Simulation summary

Formula  Space group  System  Method  Remark  Result
rhombohedral AgBa2Si  R3m, #160  -  LDA  -  average DOS within approximately ±0.2 eV of the Fermi level 0.485 states/eV per atom; Fermi-surface average of vF 3.203 10⁵ m/s
orthorhombic SSr4Te3  Cmmm, #65  -  HSE06  -  unit-cell parameter a 9.264 Å; b lattice parameter 13.08 Å; lattice parameter c 4.617 Å; ρ 4.545 g/cc; average nearest-neighbor distance 3.215 Å; mean bond length at the Te site for 6-fold coordination 3.306 Å
TaZnAl2  P4/mmm  neutral Ta-on-Zn antisite, 32-atom cell, from the pure elements  BEEF-vdW  -  formation energy E_f -0.1 eV
orthorhombic CaVO3  Pnma  (100) surface, 10.6 Å film  HISS  -  maximum local spin moment 1.105 Bohr magnetons
orthorhombic Cd3HgSe4  Pmc2_1, #26  -  vdW-DF3-opt2  -  computed ε(lowest unoccupied) − ε(highest occupied) 0.000 eV
Sc2TiNbGe2  P-4m2  -  HSE06  -  average DOS within approximately ±0.4 eV of the Fermi level 0.525 states/eV per atom
monoclinic Al4Cu2Ti3  C2/m, #12  -  AM05  -  computed band gap 0.0 eV
monoclinic Cu2SSeSnTe2Zn  Cm, #8  -  PET-MAD-S 1.6 (machine-learned potential)  -  average volume per atom 25 Å3/atom
rhombohedral Ag2Au2Mg3  R-3m, #166  -  PBEsol  -  bulk elastic modulus 86 GPa
SrPd2Sb2  P4/nmm  (100) surface, 6.9 Å film  PBEsol  -  surface energy 0.8 J/m²
trigonal CaGeZn  P31m, #157  neutral antisite Zn on the Ge sublattice (3-fold site), 27-atom cell  HSE12s  -  average DOS within approximately ±0.4 eV of the Fermi level 0.174 states/eV per atom
tetragonal AgCu2PSe4(100) surface  I-42m, #121  14.3 Å film  MS0  -  computed smallest valence-to-conduction band gap at the same k-point 1.186 eV
powellite (CaMoO4)  -  (001) face, 8.5 Å film  HSE06@PBE  -  E_vac − E_VBM 8.6 eV
tetragonal Al5CoRu4(110) surface  P4/mmm, #123  8.3 Å film  r2SCAN  -  work function Φ 4.8 eV
monoclinic Hf5Sb2Sn  C2/c, #15  substitutional Ge on the Sn site, 1 in 4  PBEsol  -  ΔE_sub -0.9 eV
orthorhombic I4Li2Mg  Cmmm, #65  neutral vacant Li site, 42-atom cell, from the pure elements  r2SCAN  -  formation energy E_f 3.6 eV
GaI2  C2  (100) surface, 20.6 Å film  r2SCAN  -  computed smallest valence-to-conduction band gap at the same k-point 2.791 eV
Ti4SiC2S  P-6m2  (11-20) surface, 7.7 Å film  HSE06  doubtful: it includes the strain energy of another functional's geometry  surface energy 2.4 J/m²
monoclinic BrCsHgI2  P2_1/m, #11  -  LDA  doubtful: it includes the strain energy of another functional's geometry  ΔEf -1.1 eV per atom
tetragonal MnW4(100) surface  I4/m, #87  3.4 Å film  r2SCAN+rVV10  doubtful: it includes the strain energy of another functional's geometry  surface energy 3.6 J/m²
D022 Al3Ta  -  substitutional W on the Ta site, 1 in 9  r2SCAN  -  average DOS within approximately ±0.4 eV of the Fermi level 0.175 states/eV per atom
monoclinic Pd2Pt2Sc2Zn3  Cm, #8  -  WC  -  average DOS within approximately ±0.4 eV of the Fermi level 0.345 states/eV per atom
tetragonal Al5Ca2Ga2  P4/mmm, #123  neutral vacant Al site (12-fold site), 36-atom cell  HSE12s  -  average DOS within approximately ±0.4 eV of the Fermi level 0.287 states/eV per atom
monoclinic Cd8Se7Te  Pm, #6  neutral Se interstitial, 32-atom cell, from the pure elements  SG4  doubtful: it includes the strain energy of another functional's geometry  formation energy E_f 1.1 eV